With PET-MAD-S 1.6 (machine-learned potential), we obtain for a substitutional bromine impurity at the selenium site (site 5 of 8) in trigonal TaWMo2Se8 (P3m1, No. 156) (on 1 of 24 sublattice sites) (remark: doubtful: it includes the strain energy of another functional's geometry) an energy of substitution of -0.3 eV.
Calculations on a substitutional tin impurity at the aluminum site (site 2 of 4) in orthorhombic TiTaAl4 (Imma, No. 74) (on 1 of 16 sublattice sites) with PET-MAD-S 1.6 (machine-learned potential) yield an energy of substitution of 1.2 eV.
Calculations on a substitutional gallium impurity at the silicon site in tetragonal WSi2 (I4/mmm, No. 139) (on 1 of 18 sublattice sites) with PBE yield an energy of substitution of 0.6 eV.
With LDA, we obtain for a substitutional aluminum impurity at the gallium site in rhombohedral YSc2Ga2N5 (R-3m, No. 166) (on 1 of 6 sublattice sites) (remark: doubtful: it includes the strain energy of another functional's geometry) an energy of substitution of -2.2 eV.
Calculations on a substitutional antimony impurity at the selenium site (site 5 of 5) in monoclinic Pt3SSe5 (Cm, No. 8) (on 1 of 15 sublattice sites) with PET-OMAD-S (machine-learned potential) (remark: doubtful: it includes the strain energy of another functional's geometry) yield an energy of substitution of -0.1 eV.
With r²SCAN+rVV10, we obtain for F substituting for O (next to 1 W) in WO3 (P-421m) (1 in 24) (remark: doubtful: it includes the strain energy of another functional's geometry) an energy of substitution of -0.8 eV.
With MACE-MPA-0 (machine-learned potential), we obtain for N substituting for C (next to 3 Si) in NbSiC2 (P3m1) (1 in 16) an energy of substitution of -1.4 eV.
With PBE, we obtain for a substitutional zinc impurity at the aluminum site in trigonal In3Al3SbP2As3 (P31m, No. 157) (on 1 of 9 sublattice sites) (remark: doubtful: it includes the strain energy of another functional's geometry) an energy of substitution of 0.9 eV.
Calculations on a substitutional sodium impurity at the cadmium site (next to 4 Br and 2 S) in monoclinic CdSbS2Br (C2/m, No. 12) (on 1 of 6 sublattice sites) with PBEsol yield an energy of substitution of 0.0 eV.
With r2SCAN, we obtain for a substitutional oxygen impurity at the nitrogen site in hexagonal WN (P6_3mc, No. 186) (on 1 of 18 sublattice sites) (remark: doubtful: it includes the strain energy of another functional's geometry) an energy of substitution of -2.0 eV.
Calculations on a substitutional selenium impurity at the sulfur site in cubic NiSbS (P2_13, No. 198) (on 1 of 8 sublattice sites) with PET-MAD-S 1.6 (machine-learned potential) yield an energy of substitution of 0.2 eV.
Calculations on Pb substituting for Bi (next to 1 Se and 5 Te) in BiSbSeTe2 (P1) (1 in 6) with PBE+D3 (remark: doubtful: it includes the strain energy of another functional's geometry) yield an energy of substitution of 0.0 eV.
With rev-vdW-DF2, we obtain for a substitutional bismuth impurity at the platinum site in trigonal Hf2PtS2Se4 (P3m1, No. 156) (on 1 of 4 sublattice sites) an energy of substitution of 1.1 eV.
With rev-vdW-DF2, we obtain for Sn substituting for Bi in Laves phase CsBi2 (Fd-3m) (1 in 16) (remark: doubtful: it includes the strain energy of another functional's geometry) an energy of substitution of 0.5 eV.
Calculations on a substitutional tin impurity at the arsenic site (site 1 of 5) in monoclinic Ga2Al4PAs5 (Cm, No. 8) (on 1 of 15 sublattice sites) with PBEsol yield an energy of substitution of 2.1 eV.
Calculations on Si substituting for Sb (next to 4 Al) in GaAl2Sb3 (I-4m2) (1 in 15) with SevenNet-0+D3(BJ) (machine-learned potential) yield an energy of substitution of 0.7 eV.
With PBEsol, we obtain for Pd substituting for Ni in CoNiCu4 (R-3m) (1 in 4) an energy of substitution of -0.3 eV.
Calculations on a substitutional tellurium impurity at the chlorine site in rock-salt KCl (on 1 of 16 sublattice sites) with PET-OMat-S+D3(BJ) (machine-learned potential) yield an energy of substitution of 4.0 eV.
With PBE, we obtain for a substitutional oxygen impurity at the nitrogen site in rhombohedral Hf2ZrCN (R3m, No. 160) (on 1 of 7 sublattice sites) an energy of substitution of -1.5 eV.
Calculations on a substitutional manganese impurity at the nickel site in rhombohedral NiAl (R-3m, No. 166) (on 1 of 16 sublattice sites) with SevenNet-l3i5 (machine-learned potential) yield an energy of substitution of 0.4 eV.
With LDA, we obtain for a substitutional vanadium impurity at the molybdenum site (site 2 of 2) in delta-MoN (P6_3mc, No. 186) (on 1 of 16 sublattice sites) (remark: doubtful: it includes the strain energy of another functional's geometry) an energy of substitution of -1.3 eV.
With r²SCAN+D3(BJ), we obtain for a substitutional oxygen impurity at the chlorine site in monoclinic BeCl2 (C2/c, No. 15) (on 1 of 20 sublattice sites) an energy of substitution of 1.1 eV.
Calculations on Ga substituting for Si (site 2 of 5) in Ge3Si5 (R3m) (1 in 20) with PBEsol yield an energy of substitution of 0.4 eV.
Calculations on a substitutional lead impurity at the aluminum site in monoclinic Ga3AlN4 (Pm, No. 6) (on 1 of 4 sublattice sites) with PBEsol yield an energy of substitution of 6.0 eV.
With r2SCAN, we obtain for a substitutional vanadium impurity at the tungsten site (site 1 of 2) in monoclinic WMo3N4 (Cm, No. 8) (on 1 of 4 sublattice sites) an energy of substitution of -1.8 eV.
With PET-OMat-S (machine-learned potential), we obtain for a substitutional phosphorus impurity at the sulfur site (4-fold site) in tetragonal Co9S8 (I4/mmm, No. 139) (on 1 of 16 sublattice sites) an energy of substitution of 0.3 eV.
Calculations on a substitutional manganese impurity at the iron site in cubic V6FeNi (Pm-3, No. 200) (on 1 of 4 sublattice sites) with PBE yield an energy of substitution of 0.1 eV.
Calculations on a substitutional gallium impurity at the mercury site in hexagonal KHgAs (P6_3/mmc, No. 194) (on 1 of 8 sublattice sites) with r²SCAN+D3(BJ) yield an energy of substitution of 0.2 eV.
With PBEsol, we obtain for a substitutional indium impurity at the cadmium site in tetragonal MgCdSn2P4 (I-4, No. 82) (on 1 of 4 sublattice sites) an energy of substitution of 0.6 eV.
With r²SCAN+D4, we obtain for a substitutional nitrogen impurity at the oxygen site in orthorhombic HgO (on 1 of 16 sublattice sites) (remark: doubtful: it includes the strain energy of another functional's geometry) an energy of substitution of 3.5 eV.
Calculations on a substitutional sulfur impurity at the phosphorus site in tetragonal Na2Re2AsP (P4mm, No. 99) (biaxial ε_∥ = +3% on (001), doping level 1/4) with LDA (remark: doubtful: it includes the strain energy of another functional's geometry) yield an energy of substitution of 0.0 eV.
Calculations on a substitutional vanadium impurity at the titanium site in trigonal TiSi2TaC4 (P3m1, No. 156) (on 1 of 4 sublattice sites) with MACE-MPA-0 (machine-learned potential) yield an energy of substitution of 0.5 eV.